{"formula": "BaHfSe3", "sg": "P63/mmc, no. 194", "xc": "HSE12s", "calculated electronic band gap [eV]": 0.25}
{"formula": "HfZrPdS6", "sg": "P1, no. 1", "xc": "HLE16", "calculated electronic band gap [eV]": 1.18}
{"formula": "Au2ZnSiSeTe3", "sg": "P1, no. 1", "xc": "TPSSh", "calculated electronic band gap [eV]": 1.20}
{"formula": "MgGeAl2In2O8", "sg": "Cm, no. 8", "xc": "mBJ", "calculated electronic band gap [eV]": 3.02}
{"formula": "eta-AuSn4", "sg": "Ccce, no. 68", "case": "+2% [010] uniaxial strain", "xc": "WC", "calculated electronic band gap [eV]": 0.00}
{"formula": "ordered PbS0.5Te0.5", "sg": "R3m, no. 160", "case": "+1% (0001) biaxial strain, out-of-plane dimension fixed", "xc": "vdW-DF", "calculated electronic band gap [eV]": 0.80}
{"formula": "CsRb3Cd4O2Te4", "sg": "P1", "xc": "HSE12s", "calculated electronic band gap [eV]": 2.37}
{"formula": "ScSCl", "sg": "Pmmn, no. 59", "xc": "optPBE-vdW", "calculated electronic band gap [eV]": 2.04}